HSE06 predicts that Ga3N2P in No. 36 has a calculated band gap of 2.94 eV.
r²SCAN predicts that MgIn2Se2Te2 in No. 5 has a calculated smallest direct gap of 1.529 eV.
r²SCAN predicts that TaRuAl in Amm2 has a density of 11.12 g/cm³, a mean distance to the nearest neighbour of 2.606 Å, a lattice constant a of 8.057 Å, a lattice constant b of 5.211 Å, a lattice constant c of 8.793 Å and a mean distance from the Ta site to its first shell of neighbours of 2.995 Å.
GGA-PBEsol predicts that Sr2IrPtO6 in No. 164 has a formation energy of -1.55 eV per atom.
PET-MAD-S 1.6 (machine-learned potential) predicts that SrYLuF8 in No. 12 has a bulk modulus of 91 GPa.
OFR2 gives Cu2HgSiS4 in I-42m (at 6 GPa) a volume of 17.8 Å³ per atom.
BEEF-vdW predicts that LiZrCoPb in No. 93 has a density of states within about 0.4 eV of the Fermi level of 0.554 states/eV per atom, a spin polarisation near the Fermi level of -28.16 % and a largest spin moment on one atom of 0.829 μB.
LAK predicts that HfFe4Pd in F-43m has a density of states within about 0.2 eV of the Fermi level of 0.725 states/eV per atom, a spin polarisation near the Fermi level of -66.87 % and a largest spin moment on one atom of 2.695 μB.
PET-OMat-S (machine-learned potential) gives PbSn4Te5 in No. 87 a bulk modulus of 38 GPa.
MACE-MPA-0 (machine-learned potential) predicts that Pd3Pt2Fe3 in No. 166 (remark: not the ground state) has a lowest optical phonon at the zone centre (negative if imaginary) of 58.51 cm⁻¹.
mBJ predicts that Ba2LaRuO6 in R-3 (+1% uniaxial strain along [0001]) has a net magnetic moment of 0.30 μB per atom.
CHGNet 0.3.0 (machine-learned potential) gives Nb5Ir7 in Pmm2 (remark: doubtful: it relaxed to a cell whose proportions differ from the given one's by over 8%) a volume of 16.1 Å³ per atom.